Calculated properties

## MgCuHfO4 (Imma)
HSE results
largest atomic spin magnetic moment: 0.804 Bohr magnetons

## Ag3 Hg1 Ti4 Zr4 (I4mm, tetragonal)
GGA-PBEsol results
DOS within ~0.4 eV of E_F: 0.900 states/eV per atom

## LaY2Co2B2P3 (I4/mmm)
PET-OMat-S (machine-learned potential) results
remark: without LO-TO splitting
maximum zone-center phonon frequency (no LO-TO splitting): 632 cm⁻¹

## HfPtO4 (Cmmm), started as Cmmm
SevenNet-0+D3(BJ) (machine-learned potential) results
volume per atom: 11.9 Å³/atom

## Cd1 S4 Si1 Tl2 (I-42m, tetragonal)
r²SCAN results
formation energy per atom: -0.71 eV/atom

## ordered Ti5Ta0.5Nb0.5 (C2/m, monoclinic)
r²SCAN results
length of lattice vector a: 8.167 angstrom
unit-cell parameter b: 8.189 angstrom
lattice constant c: 6.586 angstrom
ρ: 5.966 g/cc
average nearest-neighbour interatomic distance: 2.878 angstrom
conventional unit cell angle β: 108.0 °

## Nb1 Si4 Zr5 (P4/m, tetragonal)
GGA-PBEsol results
spectral reflectance at 589 nm: 50.21 %
index of refraction at 589 nm: 3.272
k at 589 nm: 2.834
index of refraction at 193 nm: 2.080
k at 193 nm: 2.542

## C14 TaCo2 (P63/mmc), +4.5% uniaxial strain along [11-20]
GGA-PBEsol results
theoretical bandgap: 0.00 eV

## ordered W0.75Mo0.25O3 (I4mm, tetragonal), +1% equibiaxial strain in (110)
GW (G0W0 from r2SCAN) results
theoretical bandgap: 1.13 eV

## antimony oxybromide (P4/nmm, tetragonal), +4.5% (001) biaxial strain, out-of-plane dimension fixed
r2SCAN+rVV10 results
theoretical bandgap: 1.48 eV

## cadmium metagermanate (R-3c, rhombohedral)
r²SCAN results
formation energy per atom: -1.59 eV/atom

## Li1 Se3 Ta1 (R3c, rhombohedral)
r²SCAN results
average electron effective mass: 0.47 m0

## As3 B4 Ga2 Sb3 (P3m1, trigonal)
GW (G0W0 from HSE06) results
theoretical bandgap: 1.12 eV

## F6 Na1 Rh1 Sr1 (P312, trigonal)
PET-MAD-S 1.6 (machine-learned potential) results
bulk modulus B: 57 GPa

## Mg3 Ni1 (Pm-3m, cubic)
r²SCAN results
bulk modulus B: 63 GPa

## Au8In2SnPbSb4 (Cmmm), +1.5% shear strain between [100] and [010]
MACE-MPA-0 (machine-learned potential) results
energy relative to the unstrained structure: 0.034 meV per atom
shear stress: 0.030 GPa

## OsBi6O12 (R-3)
r²SCAN results
volume per atom: 15.1 Å³/atom

## Pb4SO7 (R3)
DFT-LDA results
remark: doubtful: it includes the strain energy of another functional's geometry
formation energy per atom: -0.96 eV/atom
lab value: Pb4SO7 (phase not stated): formation enthalpy = -403 kcal/mol (298 K)

## C23H11F5Te2S2 (P-1, triclinic)
BEEF-vdW results
volume per atom: 13.6 Å³/atom

## ordered Si0.3Ge0.7 (I-4m2, tetragonal), +1.6% [100] uniaxial strain
r²SCAN results
volume per atom: 22.1 Å³/atom

## Hg2 Mn2 Se1 Te3 (Cm, monoclinic)
r²SCAN results
formation energy per atom: -0.41 eV/atom

## Fe13 Ni1 (Amm2, orthorhombic), -0.75% equibiaxial strain in (100)
PET-OMat-S (machine-learned potential) results
energy relative to the unstrained structure: 1.292 meV per atom
average in-plane stress (σ_xx + σ_yy)/2 (tensile > 0): -2.751 GPa

## Al1 As6 B1 Ga4 (P3m1, trigonal), +2% equibiaxial strain in (11-20)
r2SCAN0 results
theoretical smallest valence-to-conduction band gap at the same k-point: 1.382 eV

## Cu1 Sb1 (P2_1/m, monoclinic), at 8 gigapascals
HSE results
DOS within ~0.2 eV of E_F: 0.306 states/eV per atom
average band velocity magnitude at E_F: 12.11 10⁵ m/s

## Al1 Ga3 N3 P1 (R3m, rhombohedral)
HSE results
formation energy per atom: -0.52 eV/atom

## Au4 Cd3 Zr2 (C2/m, monoclinic)
DFT-LDA results
remark: doubtful: it includes the strain energy of another functional's geometry
formation energy per atom: -0.41 eV/atom

## hcp copper (P6_3/mmc, hexagonal), +3% equibiaxial strain in (0001)
sX-LDA results
theoretical bandgap: 0.00 eV
lab value: unstrained Cu (phase not stated): band gap = 0 eV (a metal, no gap)

## Al4 Cu1 Ni5 (P4/mmm, tetragonal)
MACE-MPA-0 (machine-learned potential) results
G_Hill: 62.06 GPa
VRH Young's modulus: 165.5 GPa
elastic constant C11: 192.8 GPa
elastic constant C12: 155.8 GPa
elastic constant C13: 146.6 GPa
elastic constant C33: 209.3 GPa

## C2 In1 Si1 Zr4 (P-6m2, hexagonal)
SevenNet-l3i5 (machine-learned potential) results
formation energy per atom: -0.78 eV/atom

## Nb2Co4Pt3 (P-3m1)
GGA-PBEsol results
remark: doubtful: the cell is unstable against strain in DFT
elastic constant C11: 343.6 GPa
elastic constant C12: 235.8 GPa
elastic constant C13: 142.1 GPa
elastic constant C33: 434.0 GPa
elastic constant C44: 19.61 GPa

## ZnSiSe (P3m1)
GGA-PBEsol results
volume per atom: 17.8 Å³/atom

## MnIr2In4 (R-3m)
r²SCAN results
remark: not the ground state
formation energy per atom: -0.28 eV/atom